Compound	Space group	System	Method	Surface energy σ [J m-2]
Mg3FeGeO6	C2	(10-1) surface	r²SCAN	1.1
Cu3Se2(301)	P-421m	-	r²SCAN	0.4